Calculated properties

Q: What does r2SCAN+rVV10 with HSE06 band edges give for Te_Al in chalcopyrite AlLiTe2 (in the growth environment that most promotes this defect)?
A: The defect formation energy at mid-gap is 1.58 eV.

Task: estimate the r2SCAN+rVV10 with HSE06 band edges result for H_i in paraguanajuatite (Bi2Se3) (in the growth environment that most promotes this defect).
Answer: defect formation energy at mid-gap 1.12 eV